Calculated properties

At the HSE06 level, the C_B–C_N pair in hexagonal boron nitride (at the measured lattice, charge -1, spin 1/2, about C2v symmetry, nucleus: B with 3 N at 1.42 to 1.45 Å, 4.35 Å from the atom with the most spin, mean of 2 alike) (remark: in a test radical the isotropic part was over 25% off the all-electron value) shows a smallest-magnitude ¹¹B A-tensor principal component of -0.45 MHz, an intermediate-magnitude principal value of the ¹¹B hyperfine tensor of 0.45 MHz, a ¹¹B hyperfine tensor eigenvalue of largest magnitude of 3.51 MHz and a part of the ¹¹B hyperfine constant a_iso due to core-electron spin polarization of -1.96 MHz.
At the ωB97M-V/SMD//B3LYP-D4 with no outer waters level, [Hf(OH)₂(H₂O)₆]²⁺ + C₄H₆O₅ = [Hf(C₄H₄O₅)(H₂O)₅]²⁺ + 3 H₂O (aqueous) (ligand, in any protonation state: L-malate) (remark: not checked against measurements, and ωB97M-V/SMD's mean absolute error on binding constants is 9.3 log units) shows a base-10 logarithm of the equilibrium constant at 25 °C of 8.0 and a standard-state reaction Gibbs free energy (25 °C) of -45.8 kJ/mol.
At the HSE06 ΔSCF on r2SCAN geometries level, an In atom (with a share of the trapped electrons; neighbours O at 2.12, 2.21, 2.26, 2.31 and 2.48 Å; nearest metal Ga at 2.77 Å; 2.0 Å from the defect) at an O vacancy (charge 0; the missing O was bonded to 2 In and 1 Ga; nearest metals Ga at 1.6 Å, In at 2.0 Å, In at 2.6 Å, In at 3.1 Å and In at 3.4 Å) in a-InGaO (In:Ga = 2:1) (remark: not checked against measurements; a learned potential made the glass) shows an indium 3d core-level binding energy minus its mean value in the film without defects of -0.23 eV.
According to PBEsol + spin-orbit coupling + Landauer transport, Ta-decorated Σ3 (111)[11̄0] STGB of BCC W (occupying W lattice sites, 5.75 solutes per nm²) (remark: the same calculation in r2SCAN missed its lab check on pure metals' clean boundaries; the functionals differ widely on the added resistance; may not be converged) has a RA_doped − RA_clean of 0.19 fΩ m², an areal resistance of 1.63 fΩ m², an average reflection probability R of 56.4 % and a conductance per area from the Landauer formula of 0.3458 ×10¹⁵ S/m².
At the harmonic transition-state theory on rev-vdW-DF2 level, the formation of Mo(NH)Br* and HBr* from Mo(HBr)(NH)Br* on the Mo/N-terminated (001) facet of β-phase Mo₂N (remark: this method missed its lab check on barriers) shows a log10 of the reverse rate constant in s⁻¹ at 300 °C, per site at unit coverages of 5.1.
According to binary-encounter-Bethe (BEB) theory on G0W0 levels//ωB97X-D3(BJ), gaseous ZrMeCl2 (name: dichloro(methyl)zirconium) (remark: not checked against measurements) has a total ionization cross section at an incident electron energy of 50 eV of 14.7 Å², a total ionization cross section at an incident electron energy of 70 eV of 15.2 Å², a total ionization cross section at an incident electron energy of 100 eV of 14.5 Å², a total ionization cross section at an incident electron energy of 200 eV of 11.2 Å², a total ionization cross section at an incident electron energy of 500 eV of 6.39 Å² and a total ionization cross section at an incident electron energy of 1000 eV of 3.83 Å².
According to PBE0-D3(BJ)//ωB97X-D3(BJ), the gas-phase electron-impact process ScCl₃·py + e⁻ → ScCl₃ + py⁺ + 2 e⁻ (py: pyridine) (remark: not checked against measurements) has a thermodynamic threshold energy at 0 K of 10.66 eV.
At the r2SCAN+rVV10//rev-vdW-DF2 level, the reaction H2O2* → 2 OH* on Ir(111) precovered with 1.9 hfac per nm² (1.61 nm² cell, hfac: hexafluoroacetylacetonate) (remark: the same calculation in rev-vdW-DF2 missed its lab check on clean surfaces' barriers; the saddle has no imaginary mode on a rigid slab; any barrier to entering the layer is left out; the saddle is mainly another motion than the bond's breaking; the top lies below the separated reactants or products) shows a transition-state energy relative to the gas-phase reactant of -1.23 eV.
At the r2SCAN with a full core hole level, an O atom (neighbours Ga at 1.86 Å (which has 4 O), In at 2.11 Å (5 O), In at 2.14 Å (4 O)) in low-density amorphous structure of InGaZnO₄ at 4.75 grams per cubic centimetre (pristine, quenched model 7, 1 eV broadening, energies calibrated against the measured ZnO peak) (remark: such values missed their lab check; a learned potential made the glass) shows an oxygen K-edge photoabsorption onset (defined by σ reaching 0.25 Mb) of 531.86 eV, a normalized first moment of the O K-edge XAS spectrum over 528–548 eV of 538.10 eV, a position of the 1st of 2 absorption peaks at the O K edge of 533.7 eV and an O K-edge photoabsorption peak location (no. 2 of 2) of 537.1 eV.
According to r2SCAN+rVV10, the reaction N-H* + AlMeCl2 → N-AlCl2* + CH4 (first ligand exchange) on β-Si₃N₄(0001) terminated with 6.0 NH₂ and 6.0 NH groups per nm² (cell area 1.50 nm²) (remark: this method missed its lab check on barriers) has an activation energy from the adsorbed state of 1.57 eV, an E(TS) − E(separated reactants) of -0.53 eV and a reverse activation energy relative to the adsorbed products of 0.99 eV.
At the r2SCAN+rVV10 level, polar Pca2₁ orthorhombic ZrO₂ ((011)-oriented film under -1% epitaxial (biaxial) strain, coherent switching by the shift-across (SA) path through Pbcm) (remark: not checked against measurements) shows a ferroelectric switching energy barrier of 129.2 meV per formula unit, a half the switched polarization along c of 65.4 μC/cm2 and an out-of-plane spontaneous polarization of 46.6 μC/cm2.
At the r2SCAN+rVV10 level, layered hexagonal (held flat) AlN with Zn on 16.7% of the cation sites and Zr on 16.7% of the cation sites (clamped to the wurtzite phase's (0001) plane at +1% biaxial strain, one quasi-random Al32Zn8Zr8N48 cell) shows an average Bader charge per Al atom of 2.52 e, an average Bader charge per Zn atom of 1.11 e, an average Bader charge per Zr atom of 2.29 e and an average Bader charge per N atom of -2.24 e.
According to r2SCAN+rVV10, polar orthorhombic (Pca21) HfO2 with Sc on 12.5% of the cation sites and W on 6.25% of the cation sites (stress-free, one quasi-random Hf26Sc4W2O64 cell, uniform polarization reversal through the tetragonal structure) (remark: this method missed its lab check; the tetragonal structure is distorted; real films switch at far lower fields) has an ideal coercive field from the steepest point of the switching energy profile, forward of 14.7 MV/cm and an intrinsic coercive field for backward switching, from the steepest slope of the energy path of 13.3 MV/cm.
According to HSE06, As_Al in wurtzite aluminum nitride (spin state with total moment 0 μB for defect charge 0 and 1 μB for defect charge -1) (remark: one charge is never the lowest (negative U); such energies were too low in their lab check) has an optical ionization energy (vertical) for electron detrapping from charge -1 of 2.54 eV and a vertical luminescence energy for valence-band hole capture, initial defect charge -1 of 3.06 eV.
According to r2SCAN, Ti on Hf's site next to interstitial Li in monoclinic HfO2 [P21/c] (net spin 1 μB at charge 0 and 2 μB at charge -1) has a ΔQ (0/-1) of 1.49 amu^½ Å and a largest atomic displacement between the 0 and -1 charge states of 0.17 Å.
According to r2SCAN, Li-In co-doped wurtzite ZnO with 25% Li and 25% In on the cation sites (zero stress, one Zn₂₄Li₁₂In₁₂O₄₈ SQS supercell, best unconstrained minimum-energy path found for switching 48 f.u.) (remark: not checked against measurements) has a ferroelectric switching energy barrier of 24.1 meV per formula unit.